When Sr11O10S (R-3m) is calculated with r2SCAN, the ρ_calc is 4.86 g/cm3, the E_hull (compound itself excluded from the hull) is 38 meV atom⁻¹ and the cohesive energy per atom is 5.21 eV/atom. We ran r2SCAN on PaGaSe₄ (C2/m, monoclinic) and found that its ρ_calc is 5.57 g/cm3, its E_hull (compound itself excluded from the hull) is 55 meV atom⁻¹ and its cohesive energy per atom is 4.33 eV/atom. When Bi₁₁InPd₆ (Cm, monoclinic) is calculated with r2SCAN, the ρ_calc is 11.11 g/cm3, the E_hull (compound itself excluded from the hull) is 43 meV atom⁻¹, the cohesive energy per atom is 3.09 eV/atom and the Fermi-level density of states is 0.42 per eV per atom. When Ca₂OTe (P4/nmm, tetragonal) is calculated with r2SCAN, the ρ_calc is 4.05 g/cm3, the E_hull (compound itself excluded from the hull) is 26 meV atom⁻¹ and the cohesive energy per atom is 4.86 eV/atom. We ran LDA on BiPbPt₅ (I4/mmm, tetragonal) and found that its ρ_calc is 18.93 g/cm3 and its Fermi-level density of states is 0.43 per eV per atom. We ran r²SCAN+rVV10 on Nb₂IF₄ (Im3̄m, cubic) and found that its ρ_calc is 4.27 g/cm3, its E_hull (compound itself excluded from the hull) is 63 meV atom⁻¹ and its cohesive energy per atom is 5.15 eV/atom. When Ni3Ga2GeSi3 (Cm) is calculated with r2SCAN, the ρ_calc is 6.31 g/cm3, the E_hull (compound itself excluded from the hull) is 28 meV atom⁻¹, the cohesive energy per atom is 4.50 eV/atom and the Fermi-level density of states is 0.21 per eV per atom. We ran LDA on PbYGe₂ (Cmcm, orthorhombic) and found that its ρ_calc is 8.22 g/cm3, its E_hull (compound itself excluded from the hull) is 121 meV atom⁻¹ and its Fermi-level density of states is 0.44 per eV per atom. We ran r2SCAN on SnHfRh₂ (I4/mmm, tetragonal) and found that its ρ_calc is 12.52 g/cm3, its cohesive energy per atom is 5.96 eV/atom and its Fermi-level density of states is 0.296 per eV per atom. When mercury(II) selenide (P1, triclinic) is calculated with r²SCAN+rVV10, the ρ_calc is 7.94 g/cm3, the E_hull (compound itself excluded from the hull) is 47 meV atom⁻¹ and the cohesive energy per atom is 1.93 eV/atom. When HgSe (F-43m) is measured, the cohesive energy is 1.82 eV per atom (298 K). When HgSe (sphalerite, F-43m) is measured, the density is 8.25 g/cm³. We ran r²SCAN+rVV10 on ordered Ba₂PtHf₀.₅Ti₀.₅O₆ (R3̄m, rhombohedral) and found that its ρ_calc is 8.55 g/cm3, its E_hull (compound itself excluded from the hull) is 5 meV atom⁻¹ and its cohesive energy per atom is 6.03 eV/atom. We ran r2SCAN on Na2ZnSiO4 (Pc) and found that its ρ_calc is 3.39 g/cm3, its E_hull (compound itself excluded from the hull) is -19 meV atom⁻¹ and its cohesive energy per atom is 4.80 eV/atom. Measurements on Na2ZnSiO4 (Pc) find a density of 3.4 g/cm³ (single crystal). When RuCoSbTe₃ (P2₁, monoclinic) is calculated with r²SCAN+rVV10, the ρ_calc is 8.66 g/cm3, the E_hull (compound itself excluded from the hull) is 76 meV atom⁻¹ and the cohesive energy per atom is 3.90 eV/atom. When SnTh₄Y₂Se₁₂ (C2/m, monoclinic) is calculated with r²SCAN+rVV10, the ρ_calc is 5.94 g/cm3 and the cohesive energy per atom is 5.48 eV/atom. When Al₁₀MgO₁₆ (R3m, rhombohedral) is calculated with r2SCAN, the ρ_calc is 3.64 g/cm3, the E_hull (compound itself excluded from the hull) is 29 meV atom⁻¹ and the cohesive energy per atom is 6.34 eV/atom. We ran r²SCAN+rVV10 on actinium(III) bromide (P6₃/m, hexagonal) and found that its ρ_calc is 5.82 g/cm3, its E_hull (compound itself excluded from the hull) is -432 meV atom⁻¹ and its cohesive energy per atom is 4.46 eV/atom. In experiments on AcBr3 (P63/m), the density is 5.85 g/cm³ (298 K). When CuZr₄Sc₃Si₅AsS₅ (Cmcm, orthorhombic) is calculated with r2SCAN, the ρ_calc is 4.70 g/cm3, the E_hull (compound itself excluded from the hull) is 58 meV atom⁻¹, the cohesive energy per atom is 5.54 eV/atom and the Fermi-level density of states is 0.26 per eV per atom. When B₃AsO₆ (Cc, monoclinic) is calculated with r²SCAN+rVV10, the ρ_calc is 2.91 g/cm3, the E_hull (compound itself excluded from the hull) is 44 meV atom⁻¹ and the cohesive energy per atom is 6.12 eV/atom. We ran r2SCAN on GeSiO4 (Cmmm) and found that its ρ_calc is 5.35 g/cm3, its E_hull (compound itself excluded from the hull) is 95 meV atom⁻¹ and its cohesive energy per atom is 5.64 eV/atom. When Pt₃Ni₅O₁₂ (R3c, rhombohedral) is calculated with r2SCAN, the ρ_calc is 8.86 g/cm3, the E_hull (compound itself excluded from the hull) is 34 meV atom⁻¹, the cohesive energy per atom is 4.60 eV/atom and the Fermi-level density of states is 0.25 per eV per atom. When Ni₁₇Ti₆Ge₄Si₃ (I4/mmm, tetragonal) is calculated with r2SCAN, the ρ_calc is 7.61 g/cm3, the E_hull (compound itself excluded from the hull) is 90 meV atom⁻¹, the cohesive energy per atom is 5.06 eV/atom and the Fermi-level density of states is 0.79 per eV per atom. When caesium thorate (Cmcm, orthorhombic) is calculated with r²SCAN+rVV10, the ρ_calc is 6.11 g/cm3, the E_hull (compound itself excluded from the hull) is 75 meV atom⁻¹ and the cohesive energy per atom is 5.43 eV/atom. In experiments on Cs2ThO3 (cubic), the density is 6.349 g/cm³ (theoretical (X-ray) density). When La2C (R-3m) is calculated with r²SCAN+rVV10, the ρ_calc is 5.80 g/cm3, the E_hull (compound itself excluded from the hull) is -35 meV atom⁻¹, the cohesive energy per atom is 5.61 eV/atom and the Fermi-level density of states is 0.60 per eV per atom. When Hf₂Ba₃K₂O₅ClF₅ (P4/nmm, tetragonal) is calculated with r2SCAN, the ρ_calc is 5.59 g/cm3, the E_hull (compound itself excluded from the hull) is 32 meV atom⁻¹ and the cohesive energy per atom is 5.83 eV/atom. When Be₂ZrThSi₂ (P3̄m1, trigonal) is calculated with r2SCAN, the ρ_calc is 6.57 g/cm3, the E_hull (compound itself excluded from the hull) is 19 meV atom⁻¹, the cohesive energy per atom is 5.48 eV/atom and the Fermi-level density of states is 0.18 per eV per atom. We ran r2SCAN on Ni₃Se₄S₂ (Pnnm, orthorhombic) and found that its ρ_calc is 5.80 g/cm3, its E_hull (compound itself excluded from the hull) is 30 meV atom⁻¹ and its cohesive energy per atom is 3.66 eV/atom. We ran r2SCAN on In₂Ge₂S₅ (Pna2₁, orthorhombic) and found that its ρ_calc is 3.75 g/cm3, its E_hull (compound itself excluded from the hull) is 75 meV atom⁻¹ and its cohesive energy per atom is 3.52 eV/atom. When AlRh₂Ni₂NaRbSi₃ (Pmm2, orthorhombic) is calculated with r²SCAN+rVV10, the ρ_calc is 4.95 g/cm3, the cohesive energy per atom is 4.59 eV/atom and the Fermi-level density of states is 0.556 per eV per atom. When BC18O2F15 (P-1) is calculated with r²SCAN+rVV10, the ρ_calc is 2.13 g/cm3, the E_hull (compound itself excluded from the hull) is 392 meV atom⁻¹ and the cohesive energy per atom is 5.46 eV/atom. When Ba3Hf5O13 (Pmma) is calculated with r2SCAN, the ρ_calc is 8.36 g/cm3 and the cohesive energy per atom is 7.21 eV/atom. When thorium monosilicide (Cmcm, orthorhombic) is calculated with r²SCAN+rVV10, the ρ_calc is 8.92 g/cm3, the E_hull (compound itself excluded from the hull) is 15 meV atom⁻¹, the cohesive energy per atom is 6.30 eV/atom and the Fermi-level density of states is 0.58 per eV per atom. Experiment gives ThSi (Pnma) a density of 9.03 g/cm³. We ran r2SCAN on MnCuSe₂ (R3m, rhombohedral) and found that its ρ_calc is 5.76 g/cm3, its cohesive energy per atom is 3.60 eV/atom and its Fermi-level density of states is 0.475 per eV per atom.